{"compound": "CdSnAs2", "space_group": "R-3m", "system": "Al substituting for Sn, 1 in 7", "method": "r2SCAN meta-GGA", "remark": "doubtful: it includes the strain energy of another functional's geometry", "substitutional energy [eV]": -0.3}
{"compound": "trigonal In3Al3SbP2As3", "space_group": "P31m", "system": "tin substituting for aluminum (Sn_Al), 1-in-9 replacement", "method": "PET-OMat-S (machine-learned potential)", "substitutional energy [eV]": 1.0}
{"compound": "monoclinic ordered Si0.25Ge0.75O2", "space_group": "C2", "method": "DFT (PBEsol)", "bulk modulus B [GPa]": 18}
{"compound": "FeCoGaAl", "space_group": "P4mm", "system": "Cd substituting for Ga, 1 in 8", "method": "MACE-MPA-0 (machine-learned potential)", "substitutional energy [eV]": 1.9}
{"compound": "NbS2", "space_group": "P63/mmc", "system": "sheet, 4 layers", "method": "PBE+D3(BJ)", "density of states N(E) averaged over approximately EF ± 0.2 eV [states/eV per atom]": 0.838}
{"compound": "trigonal ordered PdTeSe0.5S0.5", "space_group": "P3m1", "system": "neutral selenium on the palladium site (Se_Pd) (next to 6 Te), 36-atom supercell, referenced to the pure elements", "method": "rev-vdW-DF2", "remark": "doubtful: it includes the strain energy of another functional's geometry", "E_form [eV]": 1.3}
{"compound": "PtTe", "space_group": "R-3m", "system": "sheet, 1 layer", "method": "DFT-LDA", "cleavage energy [J m⁻²]": 0.8}
{"compound": "monoclinic ordered Sn0.25Si0.75O2", "space_group": "C2", "method": "HSE06@PBE", "computed band-gap energy [eV]": 5.4}